Computed values

formula  space group  case  functional  remark  result
Sc3NiGa3Si2  No. 157  V_Ga^{0}, 27-atom cell  hybrid DFT (HSE06)  -  density of states N(E) averaged over approximately EF ± 0.4 eV 0.309 states/eV per atom
InGa3NAs3  No. 6  -  hybrid DFT (HSE06)  -  density of states N(E) averaged over approximately EF ± 0.4 eV 0.024 states/eV per atom
Ba4In2O  No. 11  V_O^{0}, 28-atom cell  hybrid DFT (HSE06)  -  density of states N(E) averaged over approximately EF ± 0.4 eV 0.677 states/eV per atom
Mo5Pt4  No. 139  V_Mo^{0} (next to 6 Mo and 6 Pt), 27-atom cell  r2SCAN+SOC  -  density of states N(E) averaged over approximately EF ± 0.4 eV 0.841 states/eV per atom
AlB2-type ZrB2  No. 191  Au_Zr, 1 in 8  OFR2  -  density of states N(E) averaged over approximately EF ± 0.4 eV 0.166 states/eV per atom
La2Rh4AuAs3  No. 115  -  hybrid DFT (HSE06)  doubtful: the average over energy may be far from the value at the Fermi level itself, and can even change the other way  density of states N(E) averaged over approximately EF ± 0.4 eV 0.387 states/eV per atom
Ta5Nb7  Cmmm  -  DFT (LDA)  -  density of states N(E) averaged over approximately EF ± 0.4 eV 1.391 states/eV per atom
TiNi2Cu  No. 123  Pt_Ni, 25% Pt  r2SCAN+SOC  -  density of states N(E) averaged over approximately EF ± 0.4 eV 0.447 states/eV per atom
LaPdAg2In4  R-3m  neutral Pd vacancy, 32-atom cell  r2SCAN+D3(BJ)-ATM  -  density of states N(E) averaged over approximately EF ± 0.4 eV 0.409 states/eV per atom
Sc3Pd4Ag  No. 166  Ni_Pd (next to 3 Ag, 6 Pd and 5 Sc), 1 in 16  r2SCAN+rVV10  -  density of states N(E) averaged over approximately EF ± 0.4 eV 0.562 states/eV per atom
W3ReSe7Te  No. 6  P_Se (site 1 of 7), 7.14% P  rVV10  -  density of states N(E) averaged over approximately EF ± 0.4 eV 0.228 states/eV per atom
Mg9Si5  No. 176  Zn_Si (site 2 of 3), 1 in 10  HISS  -  density of states N(E) averaged over approximately EF ± 0.4 eV 0.191 states/eV per atom
Mg3PdAl3Ge2  No. 189  -  DFT (r2SCAN)  -  density of states N(E) averaged over approximately EF ± 0.4 eV 0.216 states/eV per atom
TiAuIn  No. 63  -  SG4  doubtful: the average over energy may be far from the value at the Fermi level itself, and can even change the other way  density of states N(E) averaged over approximately EF ± 0.4 eV 0.928 states/eV per atom
PtAu5Sn6Sb6  No. 146  close pair  DFT (r2SCAN)  -  density of states N(E) averaged over approximately EF ± 0.4 eV 0.460 states/eV per atom
NbPdSi  Pnma  Li substituting for Si, 12.5% Li  hybrid DFT (HSE06)  -  density of states N(E) averaged over approximately EF ± 0.4 eV 0.396 states/eV per atom
MnPtCu2  I-4m2  -  DFT (PBEsol)  -  density of states N(E) averaged over approximately EF ± 0.4 eV 0.341 states/eV per atom; largest atomic spin magnetic moment 3.566 Bohr magnetons
La2Au4GaSi3  No. 115  Pb_Si (4-fold site), 1 in 12  DFT (PBEsol)  -  density of states N(E) averaged over approximately EF ± 0.4 eV 0.362 states/eV per atom
Co2HfSi2  No. 139  Ca_Hf, 1 in 5  DFT (r2SCAN)  -  density of states N(E) averaged over approximately EF ± 0.4 eV 0.467 states/eV per atom
6R-TaS2  -  Mn_Ta (site 1 of 2), 1 in 8  rVV10  -  density of states N(E) averaged over approximately EF ± 0.4 eV 0.562 states/eV per atom; largest atomic spin magnetic moment 2.109 Bohr magnetons
Sn2SiGe3  No. 25  -  TM  -  density of states N(E) averaged over approximately EF ± 0.4 eV 0.096 states/eV per atom
ordered Hf0.5Ti0.5N  No. 164  Ta_Hf (site 2 of 2), 16.7% Ta  TPSS  -  density of states N(E) averaged over approximately EF ± 0.4 eV 0.371 states/eV per atom
infinite-layer SrCuO2  -  Mg_Sr, 1 in 8  DFT (r2SCAN)  -  density of states N(E) averaged over approximately EF ± 0.4 eV 0.194 states/eV per atom
ScCu6Si2  P4/mmm  -  HISS  -  density of states N(E) averaged over approximately EF ± 0.4 eV 0.266 states/eV per atom
Cu3PSe4  No. 215  I_Se, 1 in 16  DFT (r2SCAN)  -  density of states N(E) averaged over approximately EF ± 0.4 eV 0.372 states/eV per atom
IrPd3As8  No. 148  Si_As (next to 1 As and 3 Pd), 1 in 16  DFT (PBEsol)  -  density of states N(E) averaged over approximately EF ± 0.4 eV 0.346 states/eV per atom
BaMgAgGa  No. 160  Xe_i^{0}, 32-atom cell  HISS  -  density of states N(E) averaged over approximately EF ± 0.4 eV 0.422 states/eV per atom
La2IrGe3  No. 191  Cu_Ir, 1 in 4  hybrid DFT (HSE06)  -  density of states N(E) averaged over approximately EF ± 0.4 eV 0.355 states/eV per atom
NbMo3As6  No. 8  -  MS1  -  density of states N(E) averaged over approximately EF ± 0.4 eV 0.413 states/eV per atom
Pd3Au2In2  No. 166  Hg_Au, 1 in 8  HSE12s  -  density of states N(E) averaged over approximately EF ± 0.4 eV 0.274 states/eV per atom
LaCoIr  No. 74  -  LDA (VWN)  -  density of states N(E) averaged over approximately EF ± 0.4 eV 1.247 states/eV per atom
NbW3Se6Te2  No. 156  -  DFT (r2SCAN)  -  density of states N(E) averaged over approximately EF ± 0.4 eV 0.245 states/eV per atom